Computed values

Within ωB97M-V//ωB97X-D3(BJ), the gas-phase dissociation nPr⁻ → CH3CH2CH⁻ + H (parent molecule: propyl radical) (remark: not checked against measurements; the ion is at best metastable) is found to have a dissociation energy at 0 K of 4.00 eV.
the gas-phase dissociation BCl(NEt2)⁺ → BCl⁺ + NEt2 was studied in ωB97M-V//ωB97X-D3(BJ) (remark: not checked against measurements), where its dissociation energy at 0 K equals 7.48 eV.
the gas-phase dissociation Mo(NMe2)⁻ → Mo⁻ + NMe2 was studied in ωB97M-V//ωB97X-D3(BJ) (remark: not checked against measurements), where its dissociation energy at 0 K equals 2.22 eV.
Br atom loss from the rearranged gas-phase SiHBrI₂⁺ ion to give SiHI₂⁺ was studied in ωB97M-V//ωB97X-D3(BJ) (remark: not checked against measurements), where its dissociation energy at 0 K equals 1.74 eV.
the gas-phase dissociation MoO2(Me-amd)2⁻ (rearranged) → MoO(Me-amd)2 + O⁻ (Me-amd: N,N'-dimethylacetamidinato) was studied in ωB97M-V//ωB97X-D3(BJ) (remark: not checked against measurements), where its dissociation energy at 0 K equals 4.29 eV.
Within ωB97M-V//ωB97X-D3(BJ), the gas-phase dissociation IrHF3⁻ → IrF3⁻ + H (remark: not checked against measurements; a ground state's spin is unsure) is found to have a dissociation energy at 0 K of 3.29 eV.
the dissociation of gaseous Ru(O)H⁺ into RuO and H⁺ was studied in ωB97M-V//ωB97X-D3(BJ) (remark: not checked against measurements; a ground state's spin is unsure), where its dissociation energy at 0 K equals 7.22 eV.
Within ωB97M-V//ωB97X-D3(BJ), the gas-phase dissociation GaCl2(OMe)⁻ → GaCl(OMe)⁻ + Cl (remark: not checked against measurements) is found to have a dissociation energy at 0 K of 2.99 eV.
Within ωB97M-V//ωB97X-D3(BJ), the gas-phase dissociation ZnCl2(NHMe2)⁻ → ZnCl2⁻ + HNMe2 (remark: not checked against measurements) is found to have a dissociation energy at 0 K of 0.38 eV.
the dissociation of CoI(CO)₃⁻ into Co(CO)₃ and I⁻ in the gas phase was studied in ωB97M-V//ωB97X-D3(BJ) (remark: not checked against measurements), where its dissociation energy at 0 K equals 1.45 eV.
Within ωB97M-V//ωB97X-D3(BJ), the gas-phase dissociation SiHFBrI⁻ → SiHBrI⁻ + F (remark: not checked against measurements) is found to have a dissociation energy at 0 K of 4.59 eV.
the gas-phase dissociation ZrCl3(dmp)⁺ → ZrCl2(dmp)⁺ + Cl (dmp: 3-dimethylaminopropyl) was studied in ωB97M-V//ωB97X-D3(BJ) (remark: not checked against measurements), where its dissociation energy at 0 K equals 2.58 eV.
the gas-phase dissociation MoCl3(OtBu)⁺ → MoCl3⁺ + OtBu was studied in ωB97M-V//ωB97X-D3(BJ) (remark: not checked against measurements), where its dissociation energy at 0 K equals 4.64 eV.
Within ωB97M-V//ωB97X-D3(BJ), the gas-phase reaction CF₃SO₃H⁺ → CF₃SO₃⁺ (rearranged) + H (parent molecule: trifluoromethanesulfonic acid) (remark: not checked against measurements) is found to have a dissociation energy at 0 K of 1.68 eV.
Within ωB97M-V//ωB97X-D3(BJ), the gas-phase dissociation Hf(NH2)2(NMe2)⁻ → Hf(NH2)2⁻ + NMe2 (remark: not checked against measurements) is found to have a dissociation energy at 0 K of 3.86 eV.
the gas-phase dissociation RuH2Cl2⁺ (rearranged) → RuH2Cl⁺ (rearranged) + Cl was studied in ωB97M-V//ωB97X-D3(BJ) (remark: not checked against measurements; a ground state's spin is unsure), where its dissociation energy at 0 K equals 2.86 eV.
Within ωB97M-V//ωB97X-D3(BJ), Ni(C₂H₄)(CO)₂⁺ → CO⁺ + Ni(C₂H₄)(CO) (gas phase) (remark: not checked against measurements; the double hybrid and the other functionals disagree) is found to have a dissociation energy at 0 K of 8.34 eV.
the gas-phase dissociation MoCp(CO)2(NO)⁻ → Mo(CO)2(NO) + Cp⁻ was studied in ωB97M-V//ωB97X-D3(BJ) (remark: not checked against measurements; the double hybrid and the other functionals disagree), where its dissociation energy at 0 K equals 4.19 eV.
the gas-phase dissociation Zr(NH2)(NMe2)⁻ → Zr(NH2) + NMe2⁻ was studied in ωB97M-V//ωB97X-D3(BJ) (remark: not checked against measurements; a ground state's spin is unsure), where its dissociation energy at 0 K equals 3.70 eV.
the gas-phase dissociation Ru(acac)(CO)2⁻ → Ru(acac)(CO)⁻ + CO (acac: acetylacetonato) was studied in ωB97M-V//ωB97X-D3(BJ) (remark: not checked against measurements; a ground state's spin is unsure), where its dissociation energy at 0 K equals 2.74 eV.
the gas-phase dissociation SiMeI3⁺ (rearranged) → SiMeI2⁺ + I was studied in ωB97M-V//ωB97X-D3(BJ) (remark: not checked against measurements), where its dissociation energy at 0 K equals 0.92 eV.
Within ωB97M-V//ωB97X-D3(BJ), the gas-phase dissociation i-Si4H10⁺ → SiH(SiH3)2 + SiH3⁺ (remark: not checked against measurements) is found to have a dissociation energy at 0 K of 2.23 eV.
[Sn(OH)]⁺ → [OH]⁺ + Sn (gas phase) was studied in ωB97M-V//ωB97X-D3(BJ) (remark: not checked against measurements; an atom's spin-orbit lowering may be too small), where its dissociation energy at 0 K equals 10.01 eV.
Within ωB97M-V//ωB97X-D3(BJ), the gas-phase dissociation SiMe2Cl2⁺ → SiMeCl2⁺ + CH3 (remark: not checked against measurements) is found to have a dissociation energy at 0 K of 0.96 eV.